Simulation summary

monoclinic C₁₆Co₃CrNO₁₄ (P2₁/m) by r²SCAN+rVV10 -> shortest Co–neighbor distance in the first coordination shell 1.755 angstrom, maximum first-shell Co–neighbour separation r_max 1.892 angstrom